First-principles data

With DFT (r2SCAN), we obtain for ZrNI (space group R-3m) a theoretical widest gap near the Fermi level of 0.996 eV and a theoretical gap between filled and empty levels of 0.996 eV.